At the r2SCAN+rVV10 level, the reaction Si3H8(g) → Si2H5* + SiH3* (dissociative adsorption) at two neighbouring rebonded atoms at a step's foot (bare Si and bare Si) on Si(001)-(2×1) with SB steps having rebonded edges and H passivation away from the reaction site (4.73 nm² cell) (remark: not checked against measurements) shows an adsorption energy of the reactant before it reacts (negative values mean binding) of -0.53 eV and a product energy referenced to the separated reactants of -2.81 eV.